DFT results

HoPt₄ (No. 65), (010) facet
functional: DFT (r2SCAN)
electron work function: 5.2 eV

sodalite-type tetracalcium trialuminate
functional: Boltzmann equation in r2SCAN+U
average phonon linewidth-to-frequency ratio at 300 K from the Boltzmann transport equation with r2SCAN+U: 1.40 %